Simulation summary

Zr_Si near the interface of amorphous SiO2 capped with orthorhombic Hf0.5Zr0.5O2(100), 4-coordinated site (all O) in amorphous SiO2, 1.5 Å away from interface 1 by TASK (remark: one site in one model; one charge is only metastable; the same calculation in HSE06 missed its lab check) → transition level above valence band of orthorhombic Hf0.5Zr0.5O2 (-1/-2) 5.54 eV